Simulation summary

AlCrMoO6 in #102 (temp. 300 K) was studied in r²SCAN+U, where its cubic force at classical thermal amplitudes (% of harmonic) equals 14, its percent 4-phonon contribution to τ⁻¹ of heat-carrying phonons equals 3 and its coherences' conductivity κ_C as a percentage of total lattice thermal conductivity equals 3. Within r2SCAN meta-GGA, La2HfO5 in #15 (temp. 300 K) is found to have a cubic force at classical thermal amplitudes (% of harmonic) of 14, a percent 4-phonon contribution to τ⁻¹ of heat-carrying phonons of 9 and a coherences' conductivity κ_C as a percentage of total lattice thermal conductivity of 19.